Task: estimate the the study of a defect (r²SCAN, against HSE06's band edges) result for a lanthanum substitutional on strontium (La_Sr) in K2NiF4-type Sr2TiO4.
Answer: defect formation enthalpy at mid-gap EF under the growth conditions most favourable to the defect -2.25 eV

Task: estimate the the study of a defect (r²SCAN, against HSE06's band edges) result for a nitrogen substitutional on oxygen (N_O) in Ag2 Hf1 O6 Te1 (R3).
Answer: defect formation enthalpy at mid-gap EF under the growth conditions most favourable to the defect 4.53 eV